trigonal Mg$_{2}$CdZn$_{3}$O$_{6}$ [P3m1, trigonal], +1.6% biaxial strain in the (10-10) plane, other dimensions held / MACE-MPA-0 (machine-learned potential) / E(ε) − E(0): 5.887 meV per atom / average in-plane stress (σ$_{xx}$ + σ$_{yy}$)/2 (tensile > 0): 5.368 GPa
Ta3NbRh4In2 [Amm2], +1.6% biaxial strain in the (010) plane, other dimensions held / PET-OMAD-S (machine-learned potential) / E(ε) − E(0): 9.296 meV per atom / average in-plane stress (σ$_{xx}$ + σ$_{yy}$)/2 (tensile > 0): 5.359 GPa
tetragonal Rb$_{2}$TiCl$_{4}$Br$_{2}$ [I4/mmm, tetragonal], +2.4% biaxial strain in the (001) plane, other dimensions held / r²SCAN+rVV10 / E(ε) − E(0): 3.664 meV per atom / average in-plane stress (σ$_{xx}$ + σ$_{yy}$)/2 (tensile > 0): 0.805 GPa
CuIn2AsSe2 [I-4m2], +3% biaxial strain in the (001) plane / PBEsol+SOC / E(ε) − E(0): 8.834 meV per atom / average in-plane stress (σ$_{xx}$ + σ$_{yy}$)/2 (tensile > 0): 1.820 GPa
rock-salt CaO [Fm$\bar{3}$m, cubic], -3% biaxial strain in the (111) plane / GGA-PBEsol / E(ε) − E(0): 20.52 meV per atom / average in-plane stress (σ$_{xx}$ + σ$_{yy}$)/2 (tensile > 0): -8.096 GPa
greenockite (CdS), -1% uniaxial strain along [0001] / GGA-PBEsol / E(ε) − E(0): 0.497 meV per atom / uniaxial stress σ (positive in tension): -0.642 GPa
tetragonal CaPdAlSi$_{2}$ [I$\bar{4}$m2, tetragonal], +3.6% biaxial strain in the (100) plane, other dimensions held / SevenNet-l3i5 (machine-learned potential) / E(ε) − E(0): 28.84 meV per atom / average in-plane stress (σ$_{xx}$ + σ$_{yy}$)/2 (tensile > 0): 6.545 GPa
monoclinic Mg$_{3}$Pd$_{6}$Ag$_{2}$Au [C2/m, monoclinic], +0.8% biaxial strain in the (001) plane / EAM (force field) (remark: doubtful: it relaxed to a cell whose proportions differ from the given one's by over 8%) / E(ε) − E(0): 1.164 meV per atom / average in-plane stress (σ$_{xx}$ + σ$_{yy}$)/2 (tensile > 0): 1.370 GPa
wolframite-type ScTaO$_{4}$, -1% uniaxial strain along [010] / DFT-LDA / E(ε) − E(0): 0.682 meV per atom / uniaxial stress σ (positive in tension): -1.629 GPa
rhombohedral Ba$_{3}$Lu$_{4}$O$_{9}$ [R32, rhombohedral], +1% biaxial strain in the (0001) plane / r2SCAN meta-GGA / E(ε) − E(0): 2.615 meV per atom / average in-plane stress (σ$_{xx}$ + σ$_{yy}$)/2 (tensile > 0): 2.574 GPa
rhombohedral Zn$_{5}$S$_{3}$SeTe [R3m, rhombohedral], +1.5% biaxial strain in the (10-10) plane / DFT-LDA / E(ε) − E(0): 3.852 meV per atom / average in-plane stress (σ$_{xx}$ + σ$_{yy}$)/2 (tensile > 0): 1.907 GPa
rhombohedral InAlO$_{3}$ [R3m, rhombohedral], +0.5% uniaxial strain along [11-20] / GGA-PBEsol / E(ε) − E(0): 0.151 meV per atom / uniaxial stress σ (positive in tension): 1.011 GPa
rhombohedral KNaBa$_{2}$Br$_{6}$ [R3, rhombohedral], +1.5% biaxial strain in the (0001) plane, other dimensions held / r²SCAN+SOC / E(ε) − E(0): 2.020 meV per atom / average in-plane stress (σ$_{xx}$ + σ$_{yy}$)/2 (tensile > 0): 0.528 GPa
Cu2ZnSnSe4 [I-42m], +2% biaxial strain in the (110) plane, other dimensions held / DFT-LDA / E(ε) − E(0): 8.415 meV per atom / average in-plane stress (σ$_{xx}$ + σ$_{yy}$)/2 (tensile > 0): 3.041 GPa
trigonal GaSiO$_{3}$ [P$\bar{3}$1m, trigonal], +0.75% shear strain between [0001] and [11-20] / GGA-PBEsol / E(ε) − E(0): 0.083 meV per atom / shear stress: 0.309 GPa
orthorhombic K$_{3}$F$_{2}$Br [Immm, orthorhombic], +4.5% uniaxial strain along [100] / r²SCAN+rVV10 / E(ε) − E(0): 3.244 meV per atom / uniaxial stress σ (positive in tension): 0.926 GPa